First-principles data

HCOO adsorbed on Rh(111) with a precoverage of 9.9 CO nm⁻², A = 1.01 nm² / RPBE//rev-vdW-DF2 (remark: the same calculation in rev-vdW-DF2 missed its lab check on clean surfaces) / formation energy referenced to gas-phase H2O, CH4 and H2 3.16 eV / shift in adsorption energy vs. the clean surface (positive if weaker) 1.16 eV
bare (110) face of molybdenum, tricarbonyl(cycloheptatriene)molybdenum adsorbed on a full inhibitor layer of butylphosphonic acid (bound by BuPO3H2 → PC4H10O3* + ½ H2; 5.9 per nm²), supercell area of 1.54 nm² / rev-vdW-DF2//r²SCAN+rVV10 (remark: not checked against measurements) / molecular adsorption energy (negative if bound) -0.43 eV